Computed values

rock-salt TiN (space group Fm-3m), +1.2% (001) biaxial strain | revPBE | density of states N(E) averaged over approximately E_F ± 0.2 eV: 0.437 states/eV per atom | mean carrier speed at the Fermi energy: 6.865 10⁵ m/s
MnFePdNi (space group Pmmm) | DFT-LDA | density of states N(E) averaged over approximately E_F ± 0.2 eV: 1.179 states/eV per atom | mean carrier speed at the Fermi energy: 2.664 10⁵ m/s | spin polarization near the Fermi level: -41.16 % | maximum spin magnetic moment on a single atom: 3.256 μB
Cu3Al4 (space group C2/m) | r2SCAN meta-GGA | density of states N(E) averaged over approximately E_F ± 0.2 eV: 0.331 states/eV per atom
half-Heusler PdMnSb (space group F-43m) | GGA-PBE | density of states N(E) averaged over approximately E_F ± 0.2 eV: 0.308 states/eV per atom | mean carrier speed at the Fermi energy: 7.462 10⁵ m/s | spin polarization near the Fermi level: 48.80 % | maximum spin magnetic moment on a single atom: 3.925 μB; vs measured: ordered moment = 3.95 μB (half-Heusler, for Mn, spin moment only, XMCD sum rules)